DFT results

We ran DFT (PBEsol) on cubic BaTiO3 in Pm-3m and found that its energy relative to the Amm2 structure is 5.09 meV/atom.